First-principles data

- Cd₃Zn₄Te₇ in Cm, monoclinic: LDA hole conductivity effective mass (directional harmonic mean) 0.141 m₀
- GaAl₄P₂As₃ in I4̄m2, tetragonal: r2SCAN hole conductivity effective mass (directional harmonic mean) 0.279 m₀, shear modulus (VRH average) 48.93 GPa, Hill-averaged Young's modulus 122.3 GPa, C11 156.3 GPa, C12 29.19 GPa